First-principles data

## monoclinic S3 Zr8 (C2/m)
r2SCAN results
magnetic moment: 0.03 μB per atom

## tetragonal Am1 Cs2 O4 (I4/mmm)
r2SCAN results
magnetic moment: 0.00 μB per atom

## hexagonal B4 Ca1 V1 (P6/mmm)
r2SCAN results
magnetic moment: 0.00 μB per atom

## monoclinic Fe1 I2 (C2/m)
r2SCAN+U+rVV10 results
magnetic moment: 0.00 μB per atom

## tetragonal Au3 Ge1 Pd12 (P4/mmm)
r2SCAN results
magnetic moment: 0.03 μB per atom

## CoPt5Zn4 (P4/mmm)
r2SCAN results
magnetic moment: 0.25 μB per atom

## hexagonal Al3 Hf5 (P6₃/mcm)
r2SCAN results
magnetic moment: 0.07 μB per atom

## BaSr3Mn4O12 (P-6m2)
r2SCAN+U results
magnetic moment: 0.00 μB per atom

## monoclinic Br7 In3 Np1 (Cm)
r2SCAN+U results
magnetic moment: 0.00 μB per atom

## Tl3U3SnS8 (R-3m)
r2SCAN+rVV10 results
magnetic moment: 0.47 μB per atom

## SrPb2PuO6 (C2/m)
r2SCAN+U results
magnetic moment: 0.00 μB per atom

## monoclinic F7 Pu1 Zr1 (P2₁)
r2SCAN+U results
magnetic moment: 0.56 μB per atom

## orthorhombic Cu1 Fe1 Ni2 (Pmmm)
r2SCAN results
magnetic moment: 1.06 μB per atom

## rhombohedral Ca1 K4 O8 Pu3 (R-3m)
r2SCAN results
magnetic moment: 0.88 μB per atom

## monoclinic Ca1 O6 Rh1 Sr2 (P2₁/c)
r2SCAN results
magnetic moment: 0.00 μB per atom

## Ca3Ni8In (R3m)
r2SCAN results
magnetic moment: 0.10 μB per atom